First-principles data

formula, symmetry, system, functional, result
lanthanum selenide LaSe, -, "film, in (110) orientation,, thickness ≈ 8 Å, Lu substituted for the outermost La", WC, work function 3.37 eV
gallium aluminum nitride GaAl2N3, Cmc2_1, -, PBEsol, volume 10.8 Å³/atom
ordered NiGe0.5Si0.5, Pmn2_1, -, PBE, volume 13.0 Å³/atom
LiO, P-62m, "N substituting for O (site 2 of 2), 1 in 18", PBEsol, net spin moment of the cell 1 μB; largest spin moment on one atom 0.403 μB